Q: What does PBEsol ΔSCF on r²SCAN+rVV10 geometries give for an O atom (in C2H7O3Si; bonded to C and Si; accepting an H bond from O) of the adsorbed product of the step O-Si(OMe)3* + H2O → O-Si(OH)(OMe)2* + MeOH (earlier: Si(OMe)4 binds at O-H and loses OMe as MeOH) on amorphous SiO2 with 4.1 OH per nm² (coverage 0.69 per nm²) (remark: its lab check passed, but had no case like this; one small patch, and a learned potential made the glass; the surface is metastable, as it has a lower form; the product may have lower forms)?
A: The O 1s BE (vs. E$_{vac}$ of the adsorbate-free surface, one-point calibration to experiment) is 538.43 eV and the oxygen 1s core-electron binding energy shift (ΔCEBE) from the same level in the substrate is 0.27 eV.

Q: What does HSE06 ΔSCF on r²SCAN+rVV10 geometries give for an O atom (bonded to H and C; donating an H bond to O) of intact adsorbed HCOOH on hydroxylated m-HfO$_{2}$(001) at a bridging OH coverage of 7.6 nm⁻² (coverage 0.95 × 10¹⁴ cm⁻²) (remark: its lab check passed, but had no case like this; at best metastable, as a reacted form is lower)?
A: The O 1s BE (vs. E$_{vac}$ of the adsorbate-free surface, one-point calibration to experiment) is 539.16 eV and the oxygen 1s core-electron binding energy shift (ΔCEBE) from the same level in the substrate is 3.85 eV.